Computed values

formula, symmetry, case, theory, remark, result, experiment
Sc₄GaGeC₂, P6̄m2, "(112̄0) surface plane, 8.2 Å thick layer", r2SCAN, -, surface energy 1.4 J/m2, -
AgBS₂, -, "film with its surfaces parallel to the (100) planes, thickness ≈ 13 Å, indices referred to the ordered cell, O substituted for the outermost S", PBEsol, -, ionization energy 5.7 eV, -
TiNbMoAl, P4mm, -, r2SCAN, -, lattice constant a 3.270 Å; lattice constant c 6.138 Å; density 6.673 g/cm³; mean distance to the nearest neighbour 2.748 Å; shortest distance between two atoms 2.722 Å, "TiNbMoAl (bcc, Im-3m): density = 6.5 g/cm³"
In₄Ga₄As₃Sb₅, Pmm2, "Se-on-As substitution (SeAs) (site 3 of 3), sublattice concentration 1/6", LDA, doubtful: it includes the strain energy of another functional's geometry, substitution energy -0.1 eV, -